Computed values

compound; system; theory; remark; result
amorphous oxide of Ga and Zn in the atomic ratio 1:2; "Zn atom (bonded to 4 O; 3.59 Å from the defect) at an O vacancy holding one H (charge -1; as H on metal; the missing O was bonded to 1 Ga and 2 Zn; nearest metals Zn at 1.5 Å, Ga at 1.6 Å, Zn at 1.9 Å, Ga at 3.2 Å and Zn at 3.2 Å)"; LAK on r²SCAN geometries; "such values missed their lab check; a learned potential made the glass; metals trap two of the electrons, and in HSE06 such forms are almost never as stable as charge +1"; ⁶⁷Zn C_Q 24.0 MHz
amorphous oxide of In and Zn in the atomic ratio 1:2; "Zn atom (bonded to 4 O; 2.53 Å from the defect) at interstitial H (charge +1; as a hydroxyl; nearest metals Zn at 2.2 Å, Zn at 2.5 Å, In at 2.6 Å, In at 2.6 Å and In at 2.8 Å)"; r2SCAN; "such values missed their lab check; a learned potential made the glass"; "⁶⁷Zn C_Q -20.2 MHz; quadrupolar asymmetry parameter η_Q 0.42"
amorphous oxide of In and Zn in the atomic ratio 1:5; "Zn atom (bonded to 4 O; to 5 O without the defect; 3.47 Å from the defect) at an O vacancy holding two H (charge 0; as two H on metals; the missing O was bonded to 4 Zn; nearest metals Zn at 1.9 Å, Zn at 1.9 Å, Zn at 2.3 Å, Zn at 2.4 Å and Zn at 3.1 Å)"; HSE06 on r²SCAN geometries; "such values missed their lab check; a learned potential made the glass"; ⁶⁷Zn C_Q 33.3 MHz
amorphous oxide of Ga and Zn in the atomic ratio 2:1; Zn atom (bonded to 4 O at 1.90 to 2.00 Å), quenched structure 4, no defects; HSE06 on r²SCAN geometries; "such values missed their lab check; a learned potential made the glass"; ⁶⁷Zn C_Q 16.8 MHz
amorphous oxide of Ga and Zn in the atomic ratio 1:5; "Zn atom (bonded to 3 O; to 4 O without the defect; 3.44 Å from the defect) at interstitial H (charge -1; as H on metal; nearest metals Zn at 1.7 Å, Zn at 1.7 Å, Ga at 2.9 Å, Zn at 3.2 Å and Zn at 3.2 Å)"; HSE06 on r²SCAN geometries; "such values missed their lab check; a learned potential made the glass; usually not the lowest form at this charge"; ⁶⁷Zn C_Q 48.0 MHz
amorphous In-Ga-Zn oxide (In:Ga:Zn = 1:4:1); "Zn atom (bonded to 4 O; 3.91 Å from the defect) at an O vacancy holding one H (charge -1; as H on metal; the missing O was bonded to 2 Ga and 1 Zn; nearest metals Ga at 1.5 Å, Ga at 1.5 Å, Zn at 2.1 Å, Zn at 3.5 Å and Zn at 3.6 Å)"; HSE06 on r²SCAN geometries; "such values missed their lab check; a learned potential made the glass; metals trap two of the electrons, and in HSE06 such forms are almost never as stable as charge +1; the sign means little, as η is near 1"; ⁶⁷Zn C_Q -14.0 MHz
amorphous In-Ga-Zn oxide (In:Ga:Zn = 2:1:3); "Zn atom (with a share of the trapped electrons; neighbours O at 1.98, 2.02 and 2.11 Å; nearest metal In at 2.62 Å; 1.27 Å from the defect) at an O vacancy (charge 0; the missing O was bonded to 2 In and 1 Zn; nearest metals Zn at 1.3 Å, In at 2.1 Å, In at 2.2 Å, Ga at 2.9 Å and Ga at 3.0 Å)"; r2SCAN; "such values missed their lab check; a learned potential made the glass"; "⁶⁷Zn C_Q 19.2 MHz; quadrupolar asymmetry parameter η_Q 0.68"